Calculated properties

* Au₂ZnGa₈ (#12): r²SCAN ħω_p (intraband, unscreened) 5.72 eV, minimum unscreened plasma energy over polarizations 5.08 eV, energy of the lowest plasmon mode 13.24 eV, −ε1/ε2 at 633 nm 0.57, solar absorptance αs (opaque) 25 %, visible light transmission (VLT) through a 10 nm film 12 %
* PrAuBi₂ (#129): r2SCAN+rVV10 ħω_p (intraband, unscreened) 4.85 eV, minimum unscreened plasma energy over polarizations 3.19 eV, energy of the lowest plasmon mode 12.23 eV, −ε1/ε2 at 633 nm 0.19, solar absorptance αs (opaque) 37 %, visible light transmission (VLT) through a 10 nm film 17 %